monoclinic NiSiO3 in C2/c / r2SCAN+U / formation energy -2.3 eV per atom
Na2MgTl in F-43m / DFT (r2SCAN) / formation energy -0.1 eV per atom
tetragonal MnSi2O6 in P42/mnm / r2SCAN+U / density 4.62 g/cm³ / energy above competing phases 105 meV/atom
La4Sn2I3 in P-3m1 / vdW-DF-cx / density 5.87 g/cm³ / energy above competing phases 22 meV/atom / states at Fermi level 0.34 per eV per atom
alpha-Bi2O3 in P21/c, temperature: 300, grain: 20 / Boltzmann equation in PET-MAD, on a structure that the potential relaxed and DFT didn't / mean lattice thermal conductivity at 300 K by the Boltzmann equation in a learned potential 1.76 W/(m K) / lattice thermal conductivity in its best direction at 300 K by the Boltzmann equation in a learned potential 2.16 W/(m K) / lattice thermal conductivity in its worst direction at 300 K by the Boltzmann equation in a learned potential 1.40 W/(m K) / ratio of the best direction's lattice thermal conductivity to the worst's at 300 K by the Boltzmann equation in a learned potential 1.54 / mean lattice thermal conductivity with one isotope of each element at 300 K by the Boltzmann equation in a learned potential 1.76 W/(m K) / mean width of the phonons, as a share of their frequency, at 300 K by the Boltzmann equation in a learned potential 4.62 %
hexagonal SrNi2Ge in P63/mmc / DFT (r2SCAN) / formation energy -0.4 eV per atom
Y3VO6 in Ibca / DFT (r2SCAN) (remark: with a line 90% as strong at 364 cm⁻¹) / frequency of the strongest infrared line 300 cm⁻¹
rhombohedral Rb2Sn2O3 in R-3m / strained cells' levels (r2SCAN, without spin-orbit coupling) / holes' deformation potential 0.6 eV
ScTi2N3 in Immm / DFT (r2SCAN) / phonon-limited resistivity at 300 K along the best direction in r2SCAN 17.10 μΩ cm
rhombohedral WRu4Ga3 in R-3m / DFT (r2SCAN) / shear modulus 108 GPa / Young's modulus 284 GPa
monoclinic Gd2ZrO5 in C2/c / DFT (r2SCAN) / largest atomic moment 6.83 μB / magnetisation 0.00 T / lead of parallel spins over the best other order -2 meV per magnetic atom
orthorhombic PbBi2Nb2O9 in Cmc21 / DFT (r2SCAN) / bulk modulus 66 GPa
monoclinic KYBeF6 in P21/m / DFT (r2SCAN) / volume 13 Å³ per atom
wurtz-stannite AgCd2GaS4 / phonons at Γ and the response to a field (r2SCAN) / static permittivity, as AMSET was given it 8.9 / polar phonon's effective energy 35 meV
monoclinic BiTe2Se6 in C2/m / vdW-DF-cx / volume 27 Å³ per atom
rhombohedral Ca3Pt7B2 in R-3m / linear response in PBEsol, with spin-orbit coupling / electron-phonon coupling λ, with spin-orbit coupling 0.14
monoclinic Cd2Si2AsP3 in C2 / r2SCAN+rVV10 / volume 22 Å³ per atom
(100)-oriented cubic MoZn7 surface in Fm-3m / DFT (r2SCAN) / work function 4.3 eV
tetragonal Mg3CdTe4 in P-4m2 / r2SCAN+rVV10, Reuss's bound at 300 K / Reuss bulk modulus at 300 K by r2SCAN with dispersion forces 38.8 GPa
(131)-oriented orthorhombic Zn3V2O8 surface in Cmce / r2SCAN+rVV10 / ionization potential 7.6 eV
orthorhombic Ca3MgTe4 in Cmmm / hybrid DFT (HSE06) / birefringence at 248 nm on HSE06's bands 0.153 / refractive index at 248 nm on HSE06's bands 2.92
(107)-oriented tetragonal Fe3Co4 surface in I4/mmm / DFT (r2SCAN) / surface energy 2.7 J/m²
orthorhombic CsYZnTe3 in Cmcm / hybrid DFT (HSE06) / calculated least direct gap 2.14 eV / calculated band gap with spin-orbit coupling 1.87 eV
tetragonal CaLa2Te4 in I-42d / r2SCAN+rVV10 / lattice thermal conductivity in its best direction at 300 K by the Boltzmann equation in r2SCAN 1.00 W/(m K)